Relaxed structures from a DFT study of ZrCl4 adsorbed on bare Ni(100)

They can include metastable forms and reference structures, such as a clean host or a free molecule. Learned potentials proposed many of the starting structures, and made any amorphous part.

A slab (Cl4Ni64Zr, net moment 48.2 μB), relaxed in r2SCAN+rVV10 with the first 32 atoms held:
69
Lattice="9.8011 0 0 0 9.8011 0 0 0 26" pbc="T T F"
Ni 1.225 1.225 5
Ni 3.675 1.225 5
Ni 6.126 1.225 5
Ni 8.576 1.225 5
Ni 1.225 3.675 5
Ni 3.675 3.675 5
Ni 6.126 3.675 5
Ni 8.576 3.675 5
Ni 1.225 6.126 5
Ni 3.675 6.126 5
Ni 6.126 6.126 5
Ni 8.576 6.126 5
Ni 1.225 8.576 5
Ni 3.675 8.576 5
Ni 6.126 8.576 5
Ni 8.576 8.576 5
Ni 0 0 6.733
Ni 2.45 0 6.733
Ni 4.901 0 6.733
Ni 7.351 0 6.733
Ni 0 2.45 6.733
Ni 2.45 2.45 6.733
Ni 4.901 2.45 6.733
Ni 7.351 2.45 6.733
Ni 0 4.901 6.733
Ni 2.45 4.901 6.733
Ni 4.901 4.901 6.733
Ni 7.351 4.901 6.733
Ni 0 7.351 6.733
Ni 2.45 7.351 6.733
Ni 4.901 7.351 6.733
Ni 7.351 7.351 6.733
Ni 1.239 1.227 8.503
Ni 3.667 1.216 8.505
Ni 6.121 1.24 8.509
Ni 8.574 1.24 8.502
Ni 3.623 3.637 8.46
Ni 6.164 3.623 8.46
Ni 1.24 3.681 8.509
Ni 8.585 3.667 8.506
Ni 1.216 6.134 8.506
Ni 8.561 6.121 8.508
Ni 3.637 6.178 8.461
Ni 6.178 6.164 8.461
Ni 1.227 8.562 8.503
Ni 3.681 8.561 8.508
Ni 6.134 8.585 8.507
Ni 8.562 8.574 8.501
Ni 4.901 4.901 9.875
Ni 4.899 0 10.136
Ni 0 4.901 10.136
Ni -0.001 0 10.157
Ni 7.358 0.02 10.164
Ni 0.019 2.444 10.165
Ni 4.925 2.453 10.241
Ni 2.453 4.877 10.241
Ni 7.348 4.925 10.241
Ni 4.878 7.347 10.241
Ni 9.782 7.357 10.164
Ni 2.445 9.782 10.164
Ni 2.418 2.436 10.291
Ni 7.364 2.416 10.292
Ni 2.437 7.382 10.291
Ni 7.386 7.364 10.29
Zr 4.903 4.893 12.058
Cl 3.817 2.579 12.337
Cl 7.221 3.812 12.333
Cl 2.588 5.979 12.338
Cl 5.985 7.21 12.337

A slab (Cl4Ni64Zr, net moment 39.9 μB), relaxed in rev-vdW-DF2 with the first 32 atoms held:
69
Lattice="9.8913 0 0 0 9.8913 0 0 0 26.2392" pbc="T T F"
Ni 1.236 1.236 5.046
Ni 3.709 1.236 5.046
Ni 6.182 1.236 5.046
Ni 8.655 1.236 5.046
Ni 1.236 3.709 5.046
Ni 3.709 3.709 5.046
Ni 6.182 3.709 5.046
Ni 8.655 3.709 5.046
Ni 1.236 6.182 5.046
Ni 3.709 6.182 5.046
Ni 6.182 6.182 5.046
Ni 8.655 6.182 5.046
Ni 1.236 8.655 5.046
Ni 3.709 8.655 5.046
Ni 6.182 8.655 5.046
Ni 8.655 8.655 5.046
Ni 0 0 6.795
Ni 2.473 0 6.795
Ni 4.946 0 6.795
Ni 7.419 0 6.795
Ni 0 2.473 6.795
Ni 2.473 2.473 6.795
Ni 4.946 2.473 6.795
Ni 7.419 2.473 6.795
Ni 0 4.946 6.795
Ni 2.473 4.946 6.795
Ni 4.946 4.946 6.795
Ni 7.419 4.946 6.795
Ni 0 7.419 6.795
Ni 2.473 7.419 6.795
Ni 4.946 7.419 6.795
Ni 7.419 7.419 6.795
Ni 3.677 6.214 8.55
Ni 1.239 1.239 8.553
Ni 3.721 1.24 8.576
Ni 6.17 1.241 8.576
Ni 8.652 1.239 8.553
Ni 1.241 3.721 8.576
Ni 3.678 3.677 8.55
Ni 6.214 3.678 8.551
Ni 8.65 3.721 8.577
Ni 1.241 6.17 8.577
Ni 6.214 6.213 8.55
Ni 8.651 6.169 8.577
Ni 1.239 8.652 8.553
Ni 3.721 8.651 8.577
Ni 6.17 8.65 8.577
Ni 8.652 8.652 8.553
Ni 4.946 4.946 10.032
Ni 2.463 0 10.25
Ni 7.428 -0.001 10.249
Ni 0 2.463 10.249
Ni 0 0 10.25
Ni 4.946 0 10.257
Ni 2.446 2.446 10.255
Ni 7.445 2.445 10.256
Ni 0.001 4.945 10.257
Ni 0 7.428 10.25
Ni 2.446 7.444 10.256
Ni 7.444 7.445 10.256
Ni 4.945 2.483 10.402
Ni 2.484 4.944 10.402
Ni 7.409 4.944 10.402
Ni 4.945 7.409 10.402
Zr 4.941 4.943 12.309
Cl 4.949 2.459 12.687
Cl 2.457 4.934 12.686
Cl 7.426 4.954 12.684
Cl 4.93 7.427 12.685

A slab (Cl4Ni64Zr, net moment 40 μB), relaxed in vdW-DF2 with the first 32 atoms held:
69
Lattice="10.2343 0 0 0 10.2343 0 0 0 27.1492" pbc="T T F"
Ni 1.279 1.279 5.221
Ni 3.837 1.279 5.221
Ni 6.397 1.279 5.221
Ni 8.955 1.279 5.221
Ni 1.279 3.837 5.221
Ni 3.837 3.837 5.221
Ni 6.397 3.837 5.221
Ni 8.955 3.837 5.221
Ni 1.279 6.397 5.221
Ni 3.837 6.397 5.221
Ni 6.397 6.397 5.221
Ni 8.955 6.397 5.221
Ni 1.279 8.955 5.221
Ni 3.837 8.955 5.221
Ni 6.397 8.955 5.221
Ni 8.955 8.955 5.221
Ni 0 0 7.031
Ni 2.558 0 7.031
Ni 5.118 0 7.031
Ni 7.676 0 7.031
Ni 0 2.558 7.031
Ni 2.558 2.558 7.031
Ni 5.118 2.558 7.031
Ni 7.676 2.558 7.031
Ni 0 5.118 7.031
Ni 2.558 5.118 7.031
Ni 5.118 5.118 7.031
Ni 7.676 5.118 7.031
Ni 0 7.676 7.031
Ni 2.558 7.676 7.031
Ni 5.118 7.676 7.031
Ni 7.676 7.676 7.031
Ni 1.281 1.281 8.845
Ni 8.953 1.281 8.845
Ni 1.28 8.954 8.844
Ni 8.954 8.954 8.844
Ni 3.854 1.289 8.873
Ni 6.381 1.288 8.873
Ni 3.812 3.812 8.863
Ni 6.423 3.812 8.863
Ni 1.289 3.853 8.872
Ni 8.946 3.854 8.873
Ni 1.289 6.381 8.872
Ni 3.812 6.422 8.862
Ni 6.422 6.423 8.862
Ni 8.947 6.382 8.872
Ni 3.853 8.946 8.872
Ni 6.381 8.946 8.872
Ni 5.117 5.117 10.435
Ni 0 0 10.597
Ni 2.549 0 10.594
Ni 5.117 0.001 10.592
Ni 7.684 0.001 10.594
Ni 0.001 2.55 10.594
Ni 2.525 2.525 10.59
Ni 7.711 2.525 10.59
Ni 0.001 5.118 10.592
Ni 0 7.685 10.593
Ni 2.524 7.709 10.589
Ni 7.709 7.712 10.589
Ni 5.118 2.547 10.777
Ni 2.547 5.118 10.778
Ni 7.688 5.12 10.778
Ni 5.117 7.688 10.778
Zr 5.117 5.119 12.793
Cl 5.143 2.6 13.184
Cl 2.6 5.093 13.183
Cl 7.635 5.142 13.185
Cl 5.095 7.636 13.185
